{"formula": "gaseous RuI2(CO)4", "case": "name: tetracarbonyldiiodoruthenium", "xc": "binary-encounter-Bethe (BEB) theory on G0W0 levels//ωB97X-D3(BJ)", "remark": "not checked against measurements", "σ_ion (total, electron impact, 70 eV) [Å²]": 27.9, "σ_ion (total, electron impact, 100 eV) [Å²]": 27.0, "σ_ion (total, electron impact, 200 eV) [Å²]": 21.5, "σ_ion (total, electron impact, 500 eV) [Å²]": 12.7, "σ_ion (total, electron impact, 1000 eV) [Å²]": 7.74}
{"formula": "the reaction CF2C(O)CC(CF3)O* → CF3C(O)CC(CF)O* + F* on Al/Cu-terminated θ-CuAl2(101)", "xc": "rev-vdW-DF2", "remark": "the surface itself rearranges", "C-F bond length in the transition state (breaking bond) [Å]": 1.69, "absolute value of the transition-state imaginary frequency, frozen slab [cm-1]": 186, "q_Bader(ads) at the TS [e]": -2.59, "ZPE correction to the forward barrier [eV]": -0.06}
{"formula": "[CuBr₂]− in water", "case": "linearly coordinated, singlet spin state", "xc": "ωB97M-V/SMD//B3LYP-D4 with no outer waters", "q_IAO(Cu) [e]": 0.55, "average intrinsic atomic orbital (IAO) charge per Br ligand [e]": -0.78}
{"formula": "amorphous oxide of In and Zn in the atomic ratio 1:3", "case": "Zn atom (with a share of the trapped electrons; neighbours O at 2.00, 2.09 and 2.14 Å; nearest metal Zn at 2.47 Å; 1.85 Å from the defect) at an O vacancy holding one H (charge -1; as H on metal; the missing O was bonded to 1 In and 3 Zn; nearest metals Zn at 1.5 Å, Zn at 1.9 Å, In at 2.2 Å, Zn at 2.7 Å and Zn at 2.9 Å)", "xc": "LAK ΔSCF on r2SCAN geometries", "remark": "not checked against measurements; a learned potential made the glass; it may ionize in a larger cell; metals trap two of the electrons, and in HSE06 such forms are almost never as stable as charge +1; without the cell's charged background, about 0.2 eV higher per unit of positive charge", "core-electron binding energy shift ΔCEBE of Zn 2p from the Zn mean in the defect-free film [eV]": 0.12}
{"formula": "H₂ adsorbed on the Ru(0001) surface precovered with 2.9 × 10^14 CH₂CHCH₂/cm²", "case": "in-plane cell area 1.02 nm²", "xc": "RPBE//rev-vdW-DF2", "remark": "the same calculation in rev-vdW-DF2 missed its lab check on clean surfaces; it may split as it lands", "change in E_ads with respect to the pristine surface (positive = less strongly bound) [eV]": 0.17}
{"formula": "H out-diffusion at the ferromagnetic Ni(111) surface", "case": "5 H per cell (10.5 nm⁻²), the most weakly bound one diffusing out from its most stable site within 2.15 Å depth to the most stable surface site while the others stay on the surface, no tunneling", "xc": "r2SCAN+rVV10 + harmonic transition-state theory on rescaled rev-vdW-DF2 geometries and vibrations", "remark": "not checked against measurements", "log₁₀(k/s⁻¹) at 200 °C": 9.9, "log₁₀(k/s⁻¹) at 300 °C": 10.4, "log₁₀(k/s⁻¹) at 400 °C": 10.8}
{"formula": "InGaZnO₄ quenched into the amorphous state at 3 K ps⁻¹", "case": "Zn atom (bonded to 4 O; to 5 O without the defect; 3.70 Å from the defect) at an O vacancy holding two H (charge 0; as two H on metals; the missing O was bonded to 2 In and 2 Zn; nearest metals In at 2.0 Å, Zn at 2.0 Å, Zn at 2.2 Å, In at 2.7 Å and Ga at 3.3 Å)", "xc": "LAK on r2SCAN geometries", "remark": "such values missed their lab check; a learned potential made the glass", "zinc-67 quadrupolar coupling C_Q [MHz]": 30.3}
{"formula": "clean InN(0001) with a 2×2 In-adatom reconstruction", "case": "reaction InCH3(g) → InCH3* (adsorption of a growth species), A = 1.30 nm² per surface cell", "xc": "rev-vdW-DF2//r2SCAN+rVV10", "remark": "not checked against measurements; its electronic state is in doubt", "adsorption energy E_ads (negative if bound) [eV]": -2.38}
{"formula": "the aqueous cleavage of the Si-N bond of Si(NH2)2(OH)-NHSiH3 (a cluster model of silicon nitride) by F⁻", "case": "6 further explicit waters, etchant at 1 mol/L, associative path", "xc": "PBE0-D3(BJ)/SMD//B3LYP-D4", "remark": "this method missed its lab check", "Gibbs free energy of the reactant complex relative to the separated reactants at 25 °C [kJ mol⁻¹]": 5.8, "Gibbs free energy of the first transition state (Si-F bond formation) relative to the separated reactants at 25 °C [kJ mol⁻¹]": 30.6, "free-energy difference at 25 °C (first intermediate, an adduct, minus separated reactants) [kJ mol⁻¹]": 21.6, "G(TS2) − G(separated reactants) for H transfer at 25 °C [kJ mol⁻¹]": 46.4, "ΔG(separated reactants → adduct Int2) at 25 °C [kJ mol⁻¹]": 46.1, "ΔG(separated reactants → product complex) at 25 °C [kJ mol⁻¹]": -19.7}
{"formula": "rock salt AlN with Dy on 25% of the cation sites", "case": "stress-free, one quasi-random Al36Dy12N48 cell", "xc": "r²SCAN", "remark": "the same calculation in HSE06 missed its lab check; 4f levels left out", "calculated bandgap energy (counting any defect levels) [eV]": 2.41}
{"formula": "amorphous oxide of In and Ga in the atomic ratio 2:1", "case": "Ga atom (bonded to 5 O; 2.72 Å from the defect) at interstitial H (charge +1; as a hydroxyl; nearest metals In at 2.4 Å, In at 2.4 Å, In at 2.7 Å, Ga at 2.7 Å and Ga at 2.9 Å)", "xc": "r²SCAN", "remark": "not checked against measurements; a learned potential made the glass; without the cell's charged background, about 0.2 eV higher per unit of positive charge; with the core hole its sign may differ", "initial-state Ga 1s core-level shift (CLS) from the mean Ga binding energy in the defect-free film [eV]": -0.13, "initial-state chemical shift of the Ga 1s XPS binding energy from the same atom's defect-free value [eV]": 0.00}
{"formula": "hydrogen-terminated silicon (110) with one hydrogen atom on each outermost silicon atom", "case": "surface Si atom (bonded to 2 Si, and to 2 Cl of the adsorbate; 1.2 Å above the adsorbate-free surface's top heavy atom) beside reacted Cl2 (split into 2 × Cl (on Si)), adsorbed at a surface density of 0.80 × 10¹⁴ per cm²", "xc": "HSE06 ΔSCF on r2SCAN+rVV10 geometries", "remark": "other products may be lower", "E_B(Si 2p3/2) (adsorbate-free surface E_vac = 0, calibrated to one experimental line) [eV]": 106.10, "silicon 2p3/2 core-electron binding energy shift (ΔCEBE) from the same level in the substrate [eV]": 2.14}
{"formula": "amorphous oxide of In and Zn in the atomic ratio 1:2", "case": "In atom (with a share of the trapped electrons; neighbours O at 2.11, 2.17, 2.20 and 2.20 Å; nearest metal Zn at 3.02 Å; 2.08 Å from the defect) at an O vacancy (charge 0; the missing O was bonded to 2 In and 2 Zn; nearest metals Zn at 1.7 Å, In at 2.1 Å, In at 2.1 Å, Zn at 2.7 Å and Zn at 3.3 Å)", "xc": "r2SCAN ΔSCF", "remark": "not checked against measurements; a learned potential made the glass; it may ionize in a larger cell", "core-electron binding energy shift ΔCEBE of In 3d from the In mean in the defect-free film [eV]": -0.29}
{"formula": "amorphous 3:1:1 indium-gallium-zinc oxide", "case": "Ga atom (bonded to 5 O; 3.38 Å from the defect) at an O vacancy with one H 2.9 Å away (charge -1; as H on metal; the missing O was bonded to 2 In, 1 Ga and 1 Zn; the metals nearest to the vacant site are Ga at 1.4 Å, In at 2.0 Å, In at 2.2 Å, Zn at 2.4 Å and Ga at 3.2 Å)", "xc": "r²SCAN", "remark": "not checked against measurements; a learned potential made the glass; the structure isn't a minimum in HSE06; it may ionize in a larger cell; metals trap two of the electrons, and in HSE06 such forms are almost never as stable as charge +1; without the cell's charged background, about 0.2 eV higher per unit of positive charge; with the core hole its sign may differ", "initial-state Ga 1s core-level shift (CLS) from the mean Ga binding energy in the defect-free film [eV]": 0.03, "initial-state chemical shift of the Ga 1s XPS binding energy from the same atom's defect-free value [eV]": 0.04}
{"formula": "half-cell reaction [GeCl₂(OH)₃]⁻ + 2 H⁺ + 2 e⁻ ⇌ [GeCl₂(OH)]⁻ + 2 H₂O (aqueous)", "xc": "DLPNO-CCSD(T)/CBS//B3LYP-D4 plus ωB97M-V/SMD solvation with no outer waters", "remark": "the same calculation in ωB97M-V/SMD missed its lab check; the method's mean absolute error on like measurements is 0.29 V", "standard half-cell reduction potential versus SHE [V]": 0.05}
{"formula": "Ag", "sg": "Fm-3m", "case": "Mo on Ag's site at the 1/2⟨110⟩ edge dislocation, Burgers vector 1/2⟨110⟩, line along ⟨112⟩, glide plane (111), one defect per 9.9 Å of line", "xc": "PBEsol", "Mo nearest-neighbour distance at the dislocation core [Å]": 2.78, "Löwdin atomic charge of Mo at the dislocation core [e]": -0.32, "distance of the lowest-energy site from the dislocation core centre [Å]": 6.3, "excess Voronoi volume of its most stable site in the clean dislocation core [%]": -1.3}
{"formula": "As₂Se₃ (amorphous)", "case": "reaction As-Se + HCl → As-Cl + H-Se of one molecule with one As-Se bond, at the bond with the lowest-energy activated complex found", "xc": "r2SCAN+rVV10", "remark": "barely checked against measurements; a learned potential made the glass; probably about 0.2 eV too low, to judge by coupled cluster on molecules; the attacked bond doesn't fully break", "reaction barrier measured from the molecule's most stable state beside the bond [eV]": 0.66}
{"formula": "Sn-substituted ZrO₂ (monoclinic, P21/c) with a Sn cation fraction of 6.25%", "case": "polar-phase (111) in-plane lattice, ε_∥ = -2%, this phase in its lowest-energy epitaxial orientation, single quasirandom Zr₃₀Sn₂O₆₄ supercell", "xc": "r2SCAN+rVV10", "remark": "the monoclinic phase is strongly distorted", "CN_eff(Sn)": 5.8, "average length of bonds to Sn [Å]": 2.063, "CN_eff(Zr)": 6.3, "average length of bonds to Zr [Å]": 2.123, "CN_eff(O)": 3.2, "average length of bonds to O [Å]": 2.123}
{"formula": "OH adsorbed on Mo(321) precovered with 3.0 (CH3)3CN per nm²", "case": "1.67 nm² cell", "xc": "r2SCAN+rVV10//rev-vdW-DF2", "remark": "the same calculation in rev-vdW-DF2 missed its lab check on clean surfaces; the layer has a lower arrangement that the search missed; the search may have missed a lower arrangement of the layer; the clean surface's cell may differ in width", "change in E_ads with respect to the pristine surface (positive = less strongly bound) [eV]": 0.15}
{"formula": "non-crystalline HfO₂ layer over a non-crystalline In₂O₃ underlayer", "case": "In atom (bonded to 5 O at 2.07 to 2.18 Å; 2.6 Å from the defect's centre; 2.4 Å into the amorphous In2O3 from the interface) at an O vacancy (charge +2; at the interface) in a stack", "xc": "HSE06 ΔSCF", "remark": "atoms' shifts narrowly missed their lab check; one small model of the interface; includes a wider rearrangement of the stack", "In 3d core-level shift (CLS) referenced to the same atom in the defect-free cell [eV]": 0.44}
{"formula": "pristine copper (100) substrate", "case": "Cl atom (in Cl2HSi; bonded to Si) of reacted SiHCl3 (split into Cl2HSi (on Cu) and Cl (on Cu)), adsorbed at a surface density of 0.99 × 10¹⁴ per cm²", "xc": "PBEsol ΔSCF on r2SCAN+rVV10 geometries", "remark": "its lab check passed, but had no case like this; other products may be lower", "Cl 2p3/2 binding energy (referenced to the Fermi level, calibrated to one measured line) [eV]": 198.98}
{"formula": "diamond-structure Si (Fd-3m) in which Mn replaces 0.781% of the atoms (N_Mn = 3.9×10²⁰ cm⁻³)", "case": "neutral dopants arranged periodically, cell fixed to the undoped r2SCAN cell", "xc": "r²SCAN", "average linear lattice strain if the cell were allowed to relax [%]": 0.044, "dopant lattice expansion coefficient β = (Δa/a)/N [Å^3]": 1.15}
{"formula": "bare Si0.5Ge0.5(100), with buckled dimers (p(2×2))", "case": "Si atom (in SiH3; bonded to 3 H, and to Si of the surface) of reacted Si2H6 (split into SiH3 (on Si) and SiH3 (on Ge)), coverage 0.82 per nm²", "xc": "r2SCAN on r2SCAN+rVV10 geometries", "remark": "one random arrangement of the alloy; other products may be lower", "Bader atomic charge q(Si) in the electronic ground state [e]": 1.96, "Q_Bader of Si (final state, incl. core-hole charge) [e]": 0.90, "Bader electrons gained by the adsorbate upon core-hole creation (overestimates the charge transfer)": 0.83}
{"formula": "amorphous oxide of In and Ga in the atomic ratio 1:5", "case": "O atom (bonded to 1 In and 2 Ga; 1.79 Å from the defect) at interstitial H (charge -1; as a hydroxyl; nearest metals Ga at 2.4 Å, In at 2.6 Å, Ga at 2.7 Å, Ga at 2.9 Å and Ga at 2.9 Å)", "xc": "r²SCAN", "remark": "such values missed their lab check; a learned potential made the glass; metals trap two of the electrons, and in HSE06 such forms are almost never as stable as charge +1", "¹⁷O NMR quadrupolar coupling parameter C_Q [MHz]": -3.65, "electric field gradient asymmetry parameter": 0.81}
{"formula": "a-SiO₂ (4.1 OH/nm²)", "case": "band of the antisymmetric C-H stretch of CH2 bonded to two C (2 modes per cell) at the reacting site after the step O-H* + SiMe3(NC4H8) → O-SiMe2(NC4H8)* + CH4, in-plane cell area of 1.5 nm²", "xc": "r2SCAN+rVV10", "remark": "such values missed their lab check in r2SCAN+rVV10; one small patch, and a learned potential made the glass; the product may have lower forms", "intensity-weighted centroid of the harmonic frequencies [cm-1]": 3103, "Morse-corrected vibrational frequency [cm-1]": 2975, "ν̃_harm with H replaced by ²H [cm-1]": 2300}
{"formula": "gas-phase dissociative electron attachment e⁻ + AsMe2(NHtBu) → AsMe2 + NHtBu⁻", "xc": "PBE0-D3(BJ)//ωB97X-D3(BJ)", "remark": "not checked against measurements", "thermodynamic threshold energy at 0 K [eV]": 2.00}
{"formula": "gaseous La(NH2)(OEt)2⁺", "case": "doublet, cation of: amidodiethoxolanthanum", "xc": "ωB97X-D3(BJ)", "Hirshfeld atomic charge of La [e]": 1.17, "sum of Hirshfeld atomic charges in the amido ligand [e]": 0.27, "net Hirshfeld charge of each ethoxy ligand [e]": -0.22, "Hirshfeld N_α − N_β for the La atom": 0.03, "sum of Hirshfeld atomic spin populations over the amido ligand": 0.96, "Hirshfeld spin population on each ethoxo ligand": 0.01}
{"formula": "monoclinic gallium oxide", "case": "complex formed by a substitutional Al impurity at the Ga site and a substitutional Mg impurity at the Ga site (Al_{Ga}–Mg_{Ga}), charge +1, spin 1, on the Ga site with 6 O at a mean 2.00 Å and the Ga site with 6 O at a mean 2.00 Å, about C1 symmetry, nucleus: Ga with 4 O at 1.80 to 1.93 Å, 3.63 Å from the atom with the most spin", "xc": "PBEsol on HSE06 geometries", "remark": "the isotropic part lacks core polarization", "⁶⁹Ga isotropic hyperfine coupling [MHz]": -30.4, "anisotropic part (A∥ − a_iso)/2 of the ⁶⁹Ga hyperfine interaction [MHz]": 0.94}
{"formula": "pristine GaN (10-10) facet", "case": "surface N atom (bonded to 3 Ga, and to Si of the adsorbate; level with the adsorbate-free surface's top heavy atom; one of 2 alike) beside reacted trisilylamine (split into H7NSi3 (on N) and 2 × H (on Ga)), adsorbed at a surface density of 1.01 × 10¹⁴ per cm²", "xc": "r2SCAN+rVV10", "remark": "other products may be lower", "length of the shortest nitrogen–gallium bond [Å]": 1.95, "longest N–Ga bond length [Å]": 2.05, "N–Si(ads) bond length [Å]": 1.72}
{"formula": "trinickel aluminide", "sg": "Pm-3m, cubic", "case": "V_Ni–N complex, nitrogen with 5 Ni in its first coordination shell", "xc": "PBEsol on rescaled r2SCAN geometries", "remark": "not checked against measurements; run without spin, though r2SCAN would give the crystal moments", "binding energy of interstitial nitrogen to the vacancy excluding ZPE (positive for attraction) [eV]": 0.39, "E_b(N–vacancy) for interstitial N (positive = bound, incl. r²SCAN ZPE) [eV]": 0.40}
{"formula": "4H-silicon carbide", "sg": "P6₃mc, hexagonal", "case": "complex formed by a substitutional Mg impurity at the Si site and a substitutional P impurity at the Si site (Mg_{Si}–P_{Si}), 4H polytype, charge +1, spin 1, on the quasi-cubic site of Si and the quasi-cubic site of Si, about C1 symmetry, nucleus: Si with 4 C at 1.85 to 1.88 Å, 1.85 Å from the atom with the most spin", "xc": "PBEsol on HSE06 geometries", "spin density integrated over the atom's Voronoi cell [electrons]": 0.008}
{"formula": "Al(C2H5)3 adsorbed on Al-terminated γ-TiAl(110) precovered with 6.6 C2H5 per nm²", "case": "1.37 nm² cell", "xc": "r2SCAN+rVV10//rev-vdW-DF2", "remark": "the same calculation in rev-vdW-DF2 missed its lab check on clean surfaces; the surface itself rearranges; an adsorbed state may be short-lived; it may split as it lands; may include a further rebuilding of the surface; the slab's lower magnetic state isn't used; it binds differently on the clean surface", "change in E_ads with respect to the pristine surface (positive = less strongly bound) [eV]": 0.65}